First-principles data

Q: What does DFT (PBEsol) give for W(110) with 1/4 ML of substitutional Mo in the topmost layer (remark: the added element's arrangement is assumed)?
A: The electron work function is 4.84 eV.

Task: estimate the transition-state theory on r²SCAN+rVV10 result for one HCl molecule in FSG dielectric (SiOF) with [F] = 7 at.% (Si36F8O68) (passing through a ring of 8 Si and 8 O at one periodic cell's bottleneck, centred 2.35 Å from the nearest atom of the undisturbed structure, closest contact 1.61 Å between H of the gas and O of the glass) (remark: not checked against measurements; the glass is a bond-switching model; may hold only below about 10^5 Pa; uncertain by an order of magnitude or more; a real film may be far more permeable).
Answer: common logarithm of that cell's permeation coefficient in mol/(m s Pa) for a dilute gas at 25 °C -23.3

Q: What does r²SCAN+rVV10 with HSE06 band edges give for Be on Ge's site in α-GeTe [R3m] (with the pure elements as reservoirs) (remark: not checked against measurements)?
A: The midgap formation energy is 0.00 eV and the most stable charge state with the Fermi level at midgap is 0.00 e.

Task: estimate the PBE0-D3(BJ)//ωB97X-D3(BJ) result for the gas-phase dissociative ionization e⁻ + BMe2(NH2) → BMe(NH2) + CH3⁺ + 2 e⁻ (remark: not checked against measurements).
Answer: 0 K thermochemical threshold energy 14.29 eV